Mg2CuN2 [C2/m] was studied in r2SCAN meta-GGA, where its mean distance from the Cu site to its 3 nearest neighbours equals 1.934 Å.